Computed values

According to scalar-relativistic ωB97M-V, the carbon–tantalum neutral-atom pair in isolation (lowest state identified, atoms colliding head-on, vs. initial relative kinetic energy) (remark: not checked against measurements; lacks spin-orbit coupling, which matters here) has a distance of closest approach (at 1 eV) of 1.338 Å, a distance of closest approach (at 3 eV) of 1.296 Å, a distance of closest approach (at 10 eV) of 1.196 Å, a distance of closest approach (at 30 eV) of 1.045 Å and a distance of closest approach (at 100 eV) of 0.835 Å.
According to scalar-relativistic MP2, the chlorine–osmium neutral-atom pair in isolation (lowest state identified, atoms colliding head-on, vs. initial relative kinetic energy) (remark: not checked against measurements; lacks spin-orbit coupling, which matters here) has a distance of closest approach (at 1 eV) of 1.679 Å, a distance of closest approach (at 3 eV) of 1.620 Å, a distance of closest approach (at 10 eV) of 1.484 Å, a distance of closest approach (at 30 eV) of 1.293 Å and a distance of closest approach (at 100 eV) of 1.052 Å.
According to scalar-relativistic LDA, the lutetium–gold neutral-atom pair in isolation (lowest state identified, atoms colliding head-on, vs. initial relative kinetic energy) (remark: not checked against measurements) has a distance of closest approach (at 1 eV) of 1.871 Å, a distance of closest approach (at 3 eV) of 1.808 Å, a distance of closest approach (at 10 eV) of 1.666 Å, a distance of closest approach (at 30 eV) of 1.471 Å, a distance of closest approach (at 100 eV) of 1.219 Å and a distance of closest approach (at 300 eV) of 0.991 Å.
According to scalar-relativistic Hartree-Fock, the argon–thallium neutral-atom pair in isolation (lowest state identified, atoms colliding head-on, vs. initial relative kinetic energy) (remark: not checked against measurements) has a distance of closest approach (at 300 eV) of 0.875 Å, a distance of closest approach (at 1000 eV) of 0.631 Å and a distance of closest approach (at 3000 eV) of 0.4408 Å.
According to scalar-relativistic Hartree-Fock, the iron–tin neutral-atom pair in isolation (lowest state identified, atoms colliding head-on, vs. initial relative kinetic energy) (remark: not checked against measurements) has a distance of closest approach (at 1000 eV) of 0.615 Å and a distance of closest approach (at 3000 eV) of 0.4397 Å.
According to scalar-relativistic Hartree-Fock, the scandium–lutetium neutral-atom pair in isolation (lowest state identified, atoms colliding head-on, vs. initial relative kinetic energy) (remark: not checked against measurements) has a distance of closest approach (at 1000 eV) of 0.607 Å and a distance of closest approach (at 3000 eV) of 0.4342 Å.
According to scalar-relativistic CCSD(T), the fluorine–tungsten neutral-atom pair in isolation (lowest state identified, atoms colliding head-on, vs. initial relative kinetic energy) (remark: not checked against measurements) has a distance of closest approach (at 300 eV) of 0.693 Å, a distance of closest approach (at 1000 eV) of 0.4944 Å and a distance of closest approach (at 3000 eV) of 0.338 Å.
At the scalar-relativistic MP2 level, an isolated pair of neutral O and Co atoms (lowest electronic state found, head-on collision, by centre-of-mass energy) (remark: not checked against measurements) shows a distance of closest approach (at 1000 eV) of 0.3794 Å and a distance of closest approach (at 3000 eV) of 0.2362 Å.
According to scalar-relativistic Hartree-Fock, the carbon–phosphorus neutral-atom pair in isolation (lowest state identified, atoms colliding head-on, vs. initial relative kinetic energy) (remark: not checked against measurements) has a distance of closest approach (at 1 eV) of 1.268 Å, a distance of closest approach (at 3 eV) of 1.217 Å, a distance of closest approach (at 10 eV) of 1.106 Å, a distance of closest approach (at 30 eV) of 0.947 Å, a distance of closest approach (at 100 eV) of 0.698 Å and a distance of closest approach (at 300 eV) of 0.4758 Å.
According to scalar-relativistic MP2, the molybdenum–lead neutral-atom pair in isolation (lowest state identified, atoms colliding head-on, vs. initial relative kinetic energy) (remark: not checked against measurements) has a distance of closest approach (at 300 eV) of 0.994 Å, a distance of closest approach (at 1000 eV) of 0.746 Å and a distance of closest approach (at 3000 eV) of 0.545 Å.
At the scalar-relativistic CCSD(T) level, the cadmium–tantalum neutral-atom pair in isolation (lowest state identified, atoms colliding head-on, vs. initial relative kinetic energy) (remark: not checked against measurements; lacks spin-orbit coupling, which matters here) shows a distance of closest approach (at 1 eV) of 2.351 Å, a distance of closest approach (at 3 eV) of 2.118 Å, a distance of closest approach (at 10 eV) of 1.806 Å, a distance of closest approach (at 30 eV) of 1.514 Å and a distance of closest approach (at 100 eV) of 1.215 Å.
According to scalar-relativistic ωB97M-V, an isolated pair of neutral Be and Si atoms (lowest electronic state found, head-on collision, by centre-of-mass energy) (remark: not checked against measurements) has a distance of closest approach (at 1000 eV) of 0.2403 Å and a distance of closest approach (at 3000 eV) of 0.1273 Å.
At the scalar-relativistic MP2 level, the helium–thallium neutral-atom pair in isolation (lowest state identified, atoms colliding head-on, vs. initial relative kinetic energy) (remark: not checked against measurements; lacks spin-orbit coupling, which matters here) shows a distance of closest approach (at 1 eV) of 1.909 Å, a distance of closest approach (at 3 eV) of 1.590 Å, a distance of closest approach (at 10 eV) of 1.255 Å, a distance of closest approach (at 30 eV) of 0.977 Å and a distance of closest approach (at 100 eV) of 0.700 Å.
At the scalar-relativistic PBE0 level, the palladium–xenon neutral-atom pair in isolation (lowest state identified, atoms colliding head-on, vs. initial relative kinetic energy) (remark: not checked against measurements) shows a distance of closest approach (at 1000 eV) of 0.724 Å and a distance of closest approach (at 3000 eV) of 0.523 Å.
According to scalar-relativistic r2SCAN, the iodine–iridium neutral-atom pair in isolation (lowest state identified, atoms colliding head-on, vs. initial relative kinetic energy) (remark: not checked against measurements; lacks spin-orbit coupling, which matters here) has a distance of closest approach (at 1 eV) of 1.941 Å, a distance of closest approach (at 3 eV) of 1.870 Å, a distance of closest approach (at 10 eV) of 1.720 Å, a distance of closest approach (at 30 eV) of 1.523 Å and a distance of closest approach (at 100 eV) of 1.268 Å.
According to scalar-relativistic PBE0, the arsenic–osmium neutral-atom pair in isolation (lowest state identified, atoms colliding head-on, vs. initial relative kinetic energy) (remark: not checked against measurements; lacks spin-orbit coupling, which matters here) has a distance of closest approach (at 1 eV) of 1.742 Å, a distance of closest approach (at 3 eV) of 1.687 Å, a distance of closest approach (at 10 eV) of 1.563 Å, a distance of closest approach (at 30 eV) of 1.386 Å, a distance of closest approach (at 100 eV) of 1.139 Å and a distance of closest approach (at 300 eV) of 0.906 Å.
According to scalar-relativistic r2SCAN, an isolated pair of neutral Co and Pb atoms (lowest electronic state found, head-on collision, by centre-of-mass energy) (remark: not checked against measurements) has a distance of closest approach (at 300 eV) of 0.898 Å, a distance of closest approach (at 1000 eV) of 0.664 Å and a distance of closest approach (at 3000 eV) of 0.4863 Å.
At the scalar-relativistic r2SCAN level, an isolated pair of neutral H and Sn atoms (lowest electronic state found, head-on collision, by centre-of-mass energy) (remark: not checked against measurements) shows a distance of closest approach (at 1 eV) of 1.234 Å, a distance of closest approach (at 3 eV) of 1.151 Å, a distance of closest approach (at 10 eV) of 0.982 Å, a distance of closest approach (at 30 eV) of 0.766 Å, a distance of closest approach (at 100 eV) of 0.527 Å and a distance of closest approach (at 300 eV) of 0.3547 Å.
According to scalar-relativistic Hartree-Fock, an isolated pair of neutral Ar and Ba atoms (lowest electronic state found, head-on collision, by centre-of-mass energy) (remark: not checked against measurements) has a distance of closest approach (at 1 eV) of 2.715 Å, a distance of closest approach (at 3 eV) of 2.324 Å, a distance of closest approach (at 10 eV) of 1.933 Å, a distance of closest approach (at 30 eV) of 1.575 Å, a distance of closest approach (at 100 eV) of 1.195 Å and a distance of closest approach (at 300 eV) of 0.881 Å.
At the scalar-relativistic MP2 level, the chromium–arsenic neutral-atom pair in isolation (lowest state identified, atoms colliding head-on, vs. initial relative kinetic energy) (remark: not checked against measurements; less sure, as one determinant describes the pair poorly) shows a distance of closest approach (at 10 eV) of 1.491 Å.
At the scalar-relativistic Hartree-Fock level, the aluminum–calcium neutral-atom pair in isolation (lowest state identified, atoms colliding head-on, vs. initial relative kinetic energy) (remark: not checked against measurements) shows a distance of closest approach (at 1 eV) of 2.379 Å, a distance of closest approach (at 3 eV) of 2.053 Å, a distance of closest approach (at 10 eV) of 1.625 Å, a distance of closest approach (at 30 eV) of 1.273 Å, a distance of closest approach (at 100 eV) of 0.949 Å and a distance of closest approach (at 300 eV) of 0.650 Å.
At the scalar-relativistic r2SCAN level, an isolated pair of neutral Pd and Sn atoms (lowest electronic state found, head-on collision, by centre-of-mass energy) (remark: not checked against measurements) shows a distance of closest approach (at 1 eV) of 1.898 Å, a distance of closest approach (at 3 eV) of 1.827 Å, a distance of closest approach (at 10 eV) of 1.675 Å, a distance of closest approach (at 30 eV) of 1.476 Å, a distance of closest approach (at 100 eV) of 1.218 Å and a distance of closest approach (at 300 eV) of 0.964 Å.
At the scalar-relativistic r2SCAN level, an isolated pair of neutral Cl and W atoms (lowest electronic state found, head-on collision, by centre-of-mass energy) (remark: not checked against measurements) shows a distance of closest approach (at 300 eV) of 0.825 Å, a distance of closest approach (at 1000 eV) of 0.589 Å and a distance of closest approach (at 3000 eV) of 0.4172 Å.
According to scalar-relativistic Hartree-Fock, the phosphorus–rhodium neutral-atom pair in isolation (lowest state identified, atoms colliding head-on, vs. initial relative kinetic energy) (remark: not checked against measurements) has a distance of closest approach (at 1 eV) of 1.881 Å, a distance of closest approach (at 3 eV) of 1.722 Å, a distance of closest approach (at 10 eV) of 1.482 Å, a distance of closest approach (at 30 eV) of 1.253 Å, a distance of closest approach (at 100 eV) of 1.005 Å and a distance of closest approach (at 300 eV) of 0.780 Å.